Computed values

| Compound | System | Functional | Remark | Lowest segregation energy, referenced to a substitutional site in bulk Ir (negative values favour segregation) [eV] |
|---|---|---|---|---|
| S at the Σ5 (001) twist boundary in face-centred cubic Ir | 1 solute atom per 0.74 nm² | RPBE | the same calculation in r2SCAN missed its lab check | -1.54 |